Crystal, Functional, Remark, Minimum thermal conductivity κ_min at room temperature from the Cahill model [W/m·K], High-temperature limit of the Cahill-Pohl minimum thermal conductivity [W/m·K], Longitudinal sound velocity vl [km s⁻¹], Shear wave velocity [km s⁻¹]
amorphous Al94Si6 oxynitride with 28% N, r²SCAN+rVV10, a learned potential made the glass, 1.5, 2.0, 8.54, 4.79